DFT results

When Nb₆VMo₅ (Immm) is calculated with r2SCAN (remark: metallic, and in good metals electrons carry most of the heat), the bulk over shear modulus is 2.81, the longitudinal sound speed is 5.79 km/s, the transverse sound speed is 2.85 km/s, the mean sound speed is 3.20 km/s, the Debye temperature is 373 K and the minimum lattice thermal conductivity is 0.98 W/(m K).
When SrCa₇Mn₅Ti₃O₂₃ (P1) is calculated with r2SCAN+U (remark: metallic, and in good metals electrons carry most of the heat), the bulk over shear modulus is 1.96, the longitudinal sound speed is 8.03 km/s, the transverse sound speed is 4.42 km/s, the mean sound speed is 4.93 km/s, the Debye temperature is 655 K and the minimum lattice thermal conductivity is 1.9 W/(m K).
When Ca₃AuSn₂ (P4/mmm) is calculated with r2SCAN (remark: metallic, and in good metals electrons carry most of the heat), the bulk over shear modulus is 1.83, the longitudinal sound speed is 3.75 km/s, the transverse sound speed is 2.11 km/s, the mean sound speed is 2.34 km/s, the Debye temperature is 234 K and the minimum lattice thermal conductivity is 0.50 W/(m K).
We ran r2SCAN on Ni₅AlP (P4/mmm) (remark: metallic, and in good metals electrons carry most of the heat) and found that its bulk over shear modulus is 1.99, its longitudinal sound speed is 6.80 km/s, its transverse sound speed is 3.73 km/s, its mean sound speed is 4.16 km/s, its Debye temperature is 554 K and its minimum lattice thermal conductivity is 1.6 W/(m K).